Relaxed structures from a DFT study of Mn on B's site at the B core of the 30° Shockley partial in BP (F-43m)

They can include metastable forms and reference structures, such as a clean host or a free molecule. Learned potentials proposed many of the starting structures, and made any amorphous part.

The defect in the perfect supercell (B287MnP288, net moment 2 μB), relaxed in r2SCAN:
576
Lattice="16.6672 -15.714 0 16.6672 15.714 0 0 0 12.8304" pbc="T T T"
B 16.666 -15.712 0
P 16.666 -13.748 0
B 18.517 -13.095 0.001
P 12.963 -11.128 0
P 18.516 -11.131 0.001
B 14.815 -10.473 0
B 20.368 -10.478 0.001
P 9.26 -8.51 0
P 14.815 -8.511 0
P 20.365 -8.513 0.001
B 11.111 -7.856 0
B 16.667 -7.856 0
B 22.217 -7.857 0.003
P 11.112 -5.893 0
P 16.668 -5.892 0
P 22.22 -5.891 0.002
B 7.407 -5.238 0
B 12.964 -5.239 0
B 18.519 -5.237 0
B 24.075 -5.232 0.006
P 7.407 -3.275 0
P 12.964 -3.275 0
P 18.521 -3.273 0
B 3.702 -2.619 0
B 9.259 -2.621 0
B 14.817 -2.621 0
B 20.373 -2.618 0
P 3.701 -0.656 0
P 9.259 -0.658 0.001
P 14.818 -0.658 0
P 20.373 -0.653 0
P 25.922 -0.64 0.007
B 5.554 -0.004 0.001
B 11.112 -0.005 0.001
B 16.669 -0.002 0
B 22.224 0.003 -0.001
P 5.552 1.959 0.001
P 11.114 1.957 0.003
P 16.67 1.962 0
P 22.224 1.967 0
P 27.778 1.969 0
B 7.406 2.611 0.002
B 12.967 2.608 0.002
B 18.521 2.619 0
B 24.075 2.625 0
B 29.631 2.624 0
P 7.401 4.573 0.003
P 12.971 4.568 0.007
P 18.521 4.583 0
P 24.075 4.587 0
B 9.262 5.213 0.006
B 14.82 5.234 0
B 20.372 5.239 0
B 25.927 5.241 0
P 9.214 7.169 0.046
P 14.827 7.199 0.004
P 20.372 7.203 0
B 16.674 7.858 0.002
B 22.223 7.859 0
P 16.669 9.823 0
P 22.223 9.822 0
B 18.52 10.477 0
P 18.517 12.441 0
B 14.811 13.1 -0.001
B 11.15 7.824 0.059
P 11.164 9.796 0.09
B 15.74 -13.094 1.604
P 15.74 -11.13 1.604
P 21.294 -11.133 1.605
B 12.037 -10.473 1.604
B 17.591 -10.476 1.605
P 12.037 -8.51 1.604
P 17.591 -8.512 1.604
P 23.138 -8.513 1.609
B 8.334 -7.855 1.604
B 13.889 -7.856 1.604
B 19.442 -7.856 1.605
B 24.985 -7.847 1.626
P 8.334 -5.892 1.604
P 13.89 -5.893 1.604
P 19.443 -5.892 1.605
P 24.998 -5.885 1.607
B 10.186 -5.238 1.604
B 15.742 -5.239 1.604
B 21.294 -5.237 1.606
B 26.843 -5.221 1.61
P 4.629 -3.274 1.604
P 10.186 -3.275 1.604
P 15.743 -3.275 1.604
P 21.3 -3.271 1.603
P 26.846 -3.256 1.591
B 6.481 -2.62 1.604
B 12.038 -2.622 1.604
B 17.594 -2.62 1.604
B 23.152 -2.616 1.599
B 28.702 -2.616 1.6
P 0.924 -0.654 1.603
P 6.48 -0.657 1.605
P 12.039 -0.659 1.605
P 17.596 -0.656 1.604
P 28.702 -0.65 1.601
P 23.152 -0.649 1.603
B 2.776 -0.001 1.604
B 8.333 -0.005 1.605
B 13.892 -0.006 1.605
B 19.447 0 1.604
B 25 0.02 1.606
B 30.555 0.003 1.603
P 2.776 1.963 1.604
P 8.332 1.958 1.606
P 13.893 1.956 1.606
P 19.447 1.964 1.604
P 24.998 1.976 1.608
P 30.555 1.967 1.603
B 4.628 2.617 1.605
B 10.185 2.607 1.608
B 15.744 2.615 1.605
B 21.298 2.621 1.604
B 26.852 2.625 1.604
P 10.189 4.568 1.613
P 15.745 4.58 1.605
P 21.298 4.585 1.604
P 26.853 4.587 1.604
B 6.479 5.236 1.607
B 12.046 5.208 1.618
B 17.596 5.237 1.604
B 23.149 5.242 1.604
P 12.051 7.159 1.628
P 17.597 7.202 1.605
P 23.149 7.205 1.604
B 13.893 7.854 1.603
B 19.447 7.858 1.604
P 13.893 9.823 1.605
P 19.445 9.822 1.604
B 15.745 10.477 1.605
B 21.297 10.477 1.604
P 15.738 12.443 1.602
B 17.591 13.095 1.604
P 16.665 -13.749 3.208
B 18.517 -13.095 3.208
P 12.963 -11.129 3.208
P 18.517 -11.131 3.208
B 14.814 -10.475 3.208
B 20.369 -10.476 3.209
P 9.26 -8.509 3.208
P 14.814 -8.511 3.208
P 20.366 -8.512 3.209
B 11.111 -7.855 3.208
B 16.666 -7.857 3.208
B 22.216 -7.855 3.211
P 11.112 -5.893 3.208
P 16.667 -5.893 3.208
P 22.221 -5.89 3.209
B 7.408 -5.238 3.208
B 12.964 -5.239 3.208
B 18.518 -5.238 3.208
B 24.072 -5.234 3.209
P 7.407 -3.275 3.208
P 12.964 -3.276 3.208
P 18.52 -3.273 3.208
P 24.076 -3.267 3.206
P 29.627 -3.27 3.204
B 3.703 -2.619 3.208
B 9.259 -2.621 3.208
B 14.817 -2.622 3.208
B 20.372 -2.618 3.207
B 25.928 -2.612 3.204
P 3.702 -0.655 3.208
P 9.259 -0.658 3.209
P 14.818 -0.66 3.208
P 20.373 -0.653 3.208
P 31.48 -0.653 3.207
P 25.924 -0.646 3.206
B -0.001 0 3.208
B 5.555 -0.002 3.208
B 11.112 -0.006 3.209
B 16.669 -0.002 3.208
B 22.224 0.003 3.207
B 27.778 0.004 3.207
P 5.554 1.962 3.208
P 11.114 1.956 3.211
P 16.67 1.961 3.208
P 22.224 1.968 3.208
P 27.778 1.968 3.207
B 7.406 2.616 3.209
B 12.968 2.605 3.213
B 18.521 2.619 3.208
B 24.074 2.629 3.209
B 29.63 2.621 3.208
P 7.406 4.58 3.21
P 12.971 4.565 3.217
P 18.522 4.583 3.208
P 24.073 4.59 3.209
B 9.258 5.234 3.211
B 14.818 5.234 3.209
B 20.372 5.24 3.207
B 25.927 5.242 3.208
P 9.258 7.199 3.216
P 14.818 7.2 3.209
P 20.372 7.203 3.208
B 11.109 7.855 3.207
B 16.669 7.857 3.207
B 22.223 7.86 3.207
P 11.11 9.824 3.209
P 16.669 9.822 3.208
P 22.223 9.823 3.207
B 12.962 10.479 3.205
B 18.52 10.477 3.208
P 18.518 12.441 3.207
B 14.813 13.096 3.207
B 15.74 -13.094 4.811
P 15.74 -11.13 4.811
P 21.295 -11.132 4.812
B 12.037 -10.474 4.811
B 17.592 -10.476 4.812
P 12.037 -8.511 4.811
P 17.591 -8.512 4.812
P 23.145 -8.512 4.812
B 8.334 -7.855 4.811
B 13.889 -7.856 4.811
B 19.442 -7.856 4.812
B 24.996 -7.855 4.814
P 8.334 -5.892 4.811
P 13.889 -5.893 4.812
P 19.444 -5.892 4.812
P 24.999 -5.889 4.813
B 10.186 -5.238 4.812
B 15.741 -5.239 4.812
B 21.296 -5.236 4.812
B 26.851 -5.235 4.812
P 4.629 -3.273 4.811
P 10.186 -3.276 4.812
P 15.743 -3.275 4.812
P 21.298 -3.271 4.812
P 26.851 -3.267 4.811
B 6.481 -2.62 4.812
B 12.038 -2.623 4.812
B 17.594 -2.62 4.811
B 23.15 -2.616 4.811
B 28.704 -2.617 4.811
P 0.924 -0.654 4.811
P 6.481 -0.656 4.812
P 12.039 -0.66 4.812
P 17.595 -0.656 4.812
P 23.15 -0.65 4.811
P 28.703 -0.652 4.811
B 2.776 0 4.811
B 8.333 -0.003 4.812
B 13.893 -0.009 4.812
B 19.446 0 4.811
B 25.001 0.006 4.811
B 30.555 0.001 4.811
P 2.776 1.964 4.812
P 8.333 1.96 4.812
P 13.895 1.952 4.812
P 19.447 1.965 4.811
P 24.999 1.971 4.811
P 30.555 1.966 4.811
B 4.628 2.618 4.812
B 10.185 2.614 4.813
B 15.744 2.615 4.812
B 21.297 2.622 4.811
B 26.852 2.623 4.811
P 10.186 4.578 4.813
P 15.746 4.58 4.811
P 21.298 4.586 4.811
P 26.852 4.586 4.811
B 6.479 5.237 4.812
B 12.039 5.231 4.812
B 17.596 5.237 4.811
B 23.148 5.245 4.811
P 12.039 7.199 4.807
P 17.595 7.202 4.811
P 23.149 7.207 4.811
B 13.89 7.858 4.81
B 19.446 7.858 4.811
P 13.888 9.823 4.811
P 19.446 9.822 4.811
B 15.741 10.477 4.811
B 21.297 10.477 4.811
P 15.739 12.442 4.811
B 17.592 13.095 4.811
P 16.665 -13.749 6.415
B 18.518 -13.095 6.415
P 12.963 -11.129 6.415
P 18.517 -11.131 6.415
B 14.814 -10.475 6.415
B 20.369 -10.476 6.415
P 9.26 -8.509 6.415
P 14.814 -8.511 6.415
P 20.368 -8.512 6.415
B 11.111 -7.855 6.415
B 16.665 -7.857 6.415
B 22.219 -7.855 6.413
P 11.112 -5.892 6.415
P 16.667 -5.893 6.415
P 22.222 -5.89 6.415
B 7.408 -5.238 6.415
B 12.964 -5.239 6.416
B 18.518 -5.237 6.415
B 24.074 -5.234 6.416
P 7.407 -3.274 6.415
P 12.964 -3.276 6.416
P 18.52 -3.273 6.415
P 24.076 -3.267 6.417
P 29.627 -3.27 6.417
B 3.703 -2.619 6.415
B 9.259 -2.621 6.415
B 14.817 -2.622 6.416
B 20.372 -2.618 6.415
B 25.929 -2.612 6.418
P 3.702 -0.655 6.415
P 9.259 -0.658 6.415
P 14.818 -0.66 6.416
P 20.373 -0.653 6.415
P 31.48 -0.653 6.415
P 25.925 -0.646 6.416
B -0.001 0 6.415
B 5.555 -0.002 6.415
B 11.112 -0.006 6.415
B 16.669 -0.002 6.416
B 22.224 0.004 6.415
B 27.778 0.003 6.415
P 5.554 1.962 6.415
P 11.113 1.957 6.414
P 16.67 1.962 6.415
P 22.224 1.968 6.414
P 27.778 1.967 6.415
B 7.407 2.616 6.415
B 12.967 2.607 6.412
B 18.521 2.619 6.415
B 24.073 2.63 6.413
B 29.63 2.621 6.415
P 7.406 4.58 6.415
P 12.97 4.567 6.408
P 18.522 4.583 6.415
P 24.073 4.59 6.413
B 9.258 5.235 6.416
B 14.818 5.234 6.414
B 20.372 5.24 6.415
B 25.927 5.242 6.415
P 9.258 7.2 6.412
P 14.819 7.2 6.412
P 20.373 7.203 6.415
B 11.108 7.857 6.407
B 16.67 7.857 6.414
B 22.224 7.86 6.415
P 11.111 9.825 6.413
P 16.668 9.822 6.413
P 22.223 9.823 6.415
B 12.962 10.479 6.416
B 18.52 10.477 6.414
P 18.518 12.441 6.415
B 14.813 13.096 6.415
B 15.74 -13.094 8.019
P 15.74 -11.13 8.019
P 21.294 -11.133 8.019
B 12.037 -10.473 8.019
B 17.591 -10.476 8.019
P 12.037 -8.51 8.019
P 17.59 -8.512 8.018
P 23.142 -8.513 8.016
B 8.334 -7.855 8.019
B 13.889 -7.856 8.019
B 19.441 -7.856 8.017
B 24.992 -7.846 8.009
P 8.334 -5.892 8.019
P 13.89 -5.893 8.019
P 19.443 -5.892 8.018
P 25.001 -5.883 8.021
B 10.186 -5.238 8.019
B 15.742 -5.239 8.019
B 21.294 -5.236 8.017
B 26.846 -5.222 8.016
P 4.629 -3.274 8.019
P 10.186 -3.275 8.019
P 15.743 -3.275 8.02
P 21.3 -3.27 8.019
P 26.847 -3.256 8.031
B 6.481 -2.62 8.019
B 12.038 -2.621 8.02
B 17.594 -2.62 8.019
B 23.151 -2.613 8.022
B 28.702 -2.616 8.021
P 0.924 -0.654 8.019
P 6.48 -0.657 8.019
P 12.039 -0.658 8.019
P 17.595 -0.656 8.019
P 28.703 -0.65 8.021
P 23.152 -0.647 8.018
B 2.776 -0.001 8.019
B 8.333 -0.005 8.019
B 13.891 -0.005 8.019
B 19.447 0 8.019
B 25 0.021 8.016
B 30.555 0.002 8.019
P 2.776 1.963 8.019
P 8.332 1.958 8.018
P 13.893 1.958 8.018
P 19.447 1.965 8.019
P 24.998 1.977 8.014
P 30.555 1.966 8.019
B 4.628 2.617 8.019
B 10.185 2.609 8.018
B 15.743 2.616 8.019
B 21.298 2.621 8.019
B 26.852 2.625 8.018
P 10.188 4.571 8.014
P 15.745 4.58 8.018
P 21.298 4.585 8.019
P 26.853 4.587 8.018
B 6.48 5.236 8.018
B 12.045 5.212 8.008
B 17.596 5.238 8.018
B 23.149 5.242 8.019
P 12.051 7.165 7.981
P 17.598 7.202 8.017
P 23.149 7.205 8.019
B 13.893 7.855 8.016
B 19.448 7.858 8.018
P 13.893 9.822 8.017
P 19.446 9.822 8.018
B 15.744 10.477 8.017
B 21.297 10.477 8.019
P 15.739 12.443 8.02
B 17.591 13.095 8.019
P 11.149 9.792 9.548
B 16.665 -15.713 9.622
P 16.665 -13.748 9.623
B 18.517 -13.096 9.623
P 12.963 -11.127 9.622
P 18.516 -11.131 9.622
B 14.815 -10.473 9.623
B 20.368 -10.478 9.622
P 9.26 -8.51 9.623
P 14.815 -8.51 9.623
P 20.363 -8.512 9.62
B 11.111 -7.856 9.623
B 16.667 -7.856 9.623
B 22.214 -7.856 9.616
P 11.112 -5.893 9.623
P 16.668 -5.892 9.623
P 22.22 -5.889 9.621
B 7.408 -5.238 9.623
B 12.964 -5.239 9.623
B 18.519 -5.237 9.623
B 24.074 -5.223 9.616
P 7.407 -3.274 9.623
P 12.964 -3.275 9.623
P 18.521 -3.273 9.623
P 24.088 -3.257 9.624
P 29.619 -3.263 9.633
B 3.702 -2.619 9.623
B 9.259 -2.621 9.623
B 14.817 -2.621 9.623
B 20.373 -2.618 9.623
B 25.935 -2.585 9.636
P 3.701 -0.656 9.623
P 9.259 -0.658 9.623
P 14.818 -0.658 9.623
P 20.373 -0.653 9.623
P 25.922 -0.639 9.614
P 31.479 -0.65 9.624
B 5.554 -0.004 9.623
B 11.112 -0.005 9.624
B 16.669 -0.002 9.623
B 22.224 0.003 9.623
B 27.778 0.009 9.623
P 5.552 1.959 9.623
P 11.113 1.958 9.623
P 16.67 1.962 9.623
P 22.224 1.967 9.623
P 27.779 1.969 9.622
B 7.406 2.61 9.622
B 12.966 2.61 9.623
B 18.521 2.619 9.623
B 24.075 2.625 9.622
B 29.631 2.624 9.623
P 7.401 4.572 9.622
P 12.97 4.572 9.619
P 18.521 4.583 9.623
P 24.075 4.587 9.623
B 9.261 5.215 9.625
B 14.82 5.235 9.623
B 20.372 5.239 9.623
B 25.927 5.241 9.623
P 9.235 7.172 9.589
P 14.827 7.201 9.617
P 20.372 7.203 9.622
B 11.163 7.8 9.562
B 16.675 7.858 9.62
B 22.223 7.859 9.623
P 16.669 9.823 9.621
P 22.223 9.822 9.623
B 12.97 10.481 9.627
B 18.52 10.477 9.622
P 18.517 12.441 9.623
B 14.809 13.097 9.622
B 15.743 -13.087 11.226
P 15.743 -11.126 11.227
P 21.285 -11.144 11.227
B 12.037 -10.473 11.227
B 17.594 -10.473 11.227
P 12.037 -8.51 11.227
P 17.592 -8.51 11.227
P 23.106 -8.547 11.221
B 8.334 -7.855 11.227
B 13.889 -7.856 11.227
B 19.444 -7.855 11.226
B 24.92 -7.92 11.238
P 8.334 -5.892 11.227
P 13.89 -5.893 11.227
P 19.446 -5.891 11.227
P 24.922 -5.922 11.223
B 10.186 -5.238 11.227
B 15.742 -5.238 11.227
B 21.298 -5.235 11.227
P 4.629 -3.274 11.227
P 10.186 -3.275 11.227
P 15.743 -3.275 11.227
P 21.302 -3.27 11.226
P 26.851 -3.273 11.225
B 6.481 -2.62 11.227
B 12.038 -2.621 11.227
B 17.595 -2.619 11.227
B 23.153 -2.616 11.226
B 28.686 -2.589 11.225
P 0.923 -0.655 11.226
P 6.48 -0.657 11.227
P 12.039 -0.659 11.227
P 17.596 -0.655 11.227
P 23.152 -0.65 11.227
P 28.713 -0.641 11.226
B 2.774 -0.003 11.227
B 8.333 -0.004 11.227
B 13.891 -0.005 11.227
B 19.447 0 11.227
B 25.002 0.009 11.226
B 30.558 0.019 11.226
P 2.773 1.96 11.227
P 8.333 1.959 11.228
P 13.893 1.957 11.227
P 19.447 1.965 11.227
P 25 1.969 11.226
P 30.561 1.975 11.226
B 4.623 2.61 11.227
B 10.187 2.611 11.229
B 15.744 2.616 11.227
B 21.298 2.621 11.226
B 26.853 2.623 11.226
P 10.188 4.574 11.23
P 15.745 4.58 11.227
P 21.298 4.585 11.226
P 26.853 4.586 11.226
B 6.467 5.214 11.227
B 12.043 5.213 11.231
B 17.596 5.238 11.226
B 23.149 5.242 11.226
P 12.105 7.17 11.214
P 17.596 7.202 11.226
P 23.149 7.205 11.226
B 13.921 7.866 11.225
B 19.447 7.858 11.226
Mn 10.181 8.779 11.222
P 13.894 9.828 11.226
P 19.445 9.822 11.226
B 15.744 10.479 11.226
B 21.297 10.477 11.226
P 15.737 12.444 11.226
B 17.59 13.095 11.226
P 24.089 -3.262 12.827
P 29.622 -3.257 12.818
B 25.935 -2.588 12.815
P 31.48 -0.648 12.828
B 27.778 0.008 12.829
B 12.975 10.491 12.826
